Computed values

DFT (r2SCAN) predicts that an O atom (bonded to 1 In, 1 Ga and 2 Zn; 3.25 Å from the defect) at an O vacancy (charge 0; the missing O was bonded to 1 In, 1 Ga and 2 Zn; nearest metals Ga at 1.5 Å, Zn at 1.8 Å, In at 2.3 Å, Zn at 2.6 Å and Ga at 3.4 Å) in amorphous InGaZnO4 (cooled at 270 K/ps) (remark: not checked against measurements; a learned potential made the glass; the structure isn't a minimum in HSE06; includes a lasting rearrangement of the glass; with the core hole its sign may differ) has an initial-state ΔBE(O 1s) vs. the O mean in the defect-free film of -0.24 eV and an initial-state O 1s core-level shift (CLS) from the same atom's binding energy in the pristine structure of -0.55 eV.
DD-r²SCAN gives Sc substituting for Si in alpha-quartz SiO2 (P3_221) (net spin 2 μB at charge +1 and 1 μB at charge 0, in a metastable form at charge +1) (remark: the same atoms are lower as another defect; such barriers missed their lab check, and real ones can be far lower) a hole capture barrier from Marcus theory (initial charge state 0) of 0.04 eV.
HSE06-D3//r²SCAN+rVV10 predicts that O3 on a free-standing WS2 monolayer (coverage 0.72 per nm², intact) (remark: not checked against measurements) has an adsorption energy (negative if bound) of -0.19 eV.
DFT (r2SCAN) gives the V_O+H complex in a-InZnO with In:Zn = 1:1 (charge +1, with H bonded to In at 1.79 Å, In at 2.29 Å, and 2.93 Å from the nearest O) (remark: a learned potential made the glass; this method's wavenumbers just missed their lab check) a highest hydrogen mode frequency, harmonic of 1517 1/cm and a net Bader charge of H of -0.43 e.